[SevenNet-0 (machine-learned potential)] W2Cu (P-3m1): heat of formation = 0.27 eV/atom
[SevenNet-0+D3(BJ) (machine-learned potential)] RuNO₂F₆ (Cmmm, #65), under 4.5 GPa: lowest q = 0 optical phonon frequency ν_opt (minus sign if imaginary) = -54.04 cm-1
[PBEsol+DMFT] V₂Ta₂GeSi (P4mm, #99): largest paramagnetic-state d-shell local moment at long times = 0.110 μB, maximum instantaneous local moment of a d shell = 1.800 μB, mass enhancement m*/m = 1.124
[r2SCAN] chalcopyrite CuBSe₂, -3% [110] uniaxial strain: static k value = 9.9
[HSE06] Rh₃Nb₂Ta (P4/mmm, #123): heat of formation = -0.57 eV/atom
[PBEsol] In₆Ir (P4/mmm, #123), biaxially strained by -3% in the (001) plane (remark: without LO-TO splitting): top zone-centre optical mode = 169 cm-1
[r²SCAN0] HfZrIr2As2 (P-4m2): formation energy referenced to the F4̄3m phases of ZrIrAs and HfIrAs = -0.787 meV per atom
[SCAN] ordered RhGa₀.₂₅Al₀.₇₅ (P4/mmm, #123): DOS within ~0.2 eV of EF = 0.282 states/eV per atom
[PBEsol] Na₄K₃RbS₄ (I4mm, #107): heat of formation = -1.09 eV/atom
[r2SCAN] Zr6WPt (I4/mmm), -2.4% uniaxial strain along [110]: a = 4.663 Å, c = 15.15 Å, calculated density = 9.339 g/cm³, average distance from each atom to its closest neighbor = 2.920 Å, shortest Zr–X distance (X in the first shell) = 2.869 Å, longest Zr bond length in the first coordination shell = 3.905 Å
[HSE06] Sn₂Si₂CGe₃ (Amm2, #38) (remark: without LO-TO splitting): top zone-centre optical mode = 544 cm-1
[M06-2X] Au₂GeS₃ (Cc, #9): theoretical min. direct gap = 3.654 eV